Simulation summary

monoclinic C<sub>13</sub>H<sub>14</sub>N<sub>2</sub>O<sub>4</sub>S<sub>2</sub> in P2<sub>1</sub> by r2SCAN+rVV10 => ⟨q<sub>Bader</sub>⟩(C) -0.05 e, ⟨q<sub>Bader</sub>⟩(H) 0.19 e, ⟨q<sub>Bader</sub>⟩(O) -1.40 e, ⟨q<sub>Bader</sub>⟩(N) -1.43 e, ⟨q<sub>Bader</sub>⟩(S) 3.19 e
orthorhombic HgCs<sub>2</sub>BrCl<sub>3</sub> in Immm by r2SCAN+rVV10 => ⟨q<sub>Bader</sub>⟩(Cs) 0.87 e, ⟨q<sub>Bader</sub>⟩(Hg) 0.88 e, ⟨q<sub>Bader</sub>⟩(Br) -0.56 e, ⟨q<sub>Bader</sub>⟩(Cl) -0.69 e